First-principles data

| compound | space group | case | functional | remark | result |
|---|---|---|---|---|---|
| Ta2VO6 | P-31m | - | M05 | - | computed largest energy gap near the Fermi level 2.856 eV; computed electronic gap between occupied and empty levels 2.856 eV; maximum spin magnetic moment on a single atom 2.560 μ_B |
| La4Ni3Pb4 | No. 146 | Ni_La× defect (7-fold site), 33 atoms per supercell | r²SCAN | - | average displacement of first-nearest-neighbor atoms away from the defect site -0.346 Å; largest displacement of a host atom 1.682 Å |
| Hf3RhCu2 | - | (110) surface slab, roughly 9 Å in thickness, a {110} face of the cubic parent, outermost copper substituted with silver | rev-vdW-DF2 | - | average DOS within approximately ±0.2 eV of the Fermi level 0.972 states/eV per atom |
| Zr3Re8Al | No. 156 | - | r²SCAN | - | heat of formation -0.33 eV/atom |
| Rh2Ag2Cu10TaAl | No. 42 | - | PET-OMAD-S (machine-learned potential) | - | Debye temperature ΘD from the average sound velocity 285.2 K |
| V3S4 | C2/m | - | r²SCAN | not the ground state | min. internuclear distance 2.294 Å |
| WMo2Se4Te2 | - | 2D sheet | HSE12 | doubtful | ionization energy 5.95 eV |
| CaAu2Si2 | - | (100) film, about 11 Å thick | GGA-PBEsol | - | E_vac − EF 4.35 eV |
| W2Se3Te | No. 187 | Sb_Se defect (site 3 of 3), 1/18 substitution | r2SCAN+D3(BJ) | - | unit-cell parameter a 3.366 Å; lattice parameter c 26.66 Å; average distance from the impurity site to the 3 nearest atoms 2.732 Å; relative variation of the volume per atom 0.599 % |
| Cs2Al2P2S | C2/m | (010) surface, 4.0 Å film | GGA-PBEsol | - | ionization energy 3.46 eV |
| GeGa4Se7 | No. 7 | Sb_Se defect (site 2 of 7), 1/28 substitution | GGA-PBEsol | doubtful: the moment doesn't fit the electron count, so bands are partly filled on this k-mesh | net spin magnetization integrated over the cell 0.749 μ_B; maximum spin magnetic moment on a single atom 0.143 μ_B |
| V3Cr4 | No. 160 | (11-20) facet, 10.1 Å slab | HISS | - | average DOS within approximately ±0.2 eV of the Fermi level 0.618 states/eV per atom |